Calculated properties

r²SCAN+rVV10 run on (0001)-oriented wurtzite ZnO with a hydroxyl-terminated surface carrying 5.6 bridged OH groups/nm², reaction MoO2Cl2 → MoO2Cl* + Cl* at a full inhibitor layer of (dimethylamino)trimethylsilane (bound by SiMe3(NMe2) + H* → SiC3H9* + C2H7N; 2.8 per nm²), simulation cell cross-section 1.44 nm² (remark: the polar slab has an unscreened field) finished: Bader charge of the reacting Zn atom at the transition state = 1.30 e, Bader charge of the reacting O atom at the transition state = -1.18 e, Bader charge of the reacting Mo atom at the transition state = 2.56 e, Bader charge of the reacting Cl atom at the transition state = -0.66 e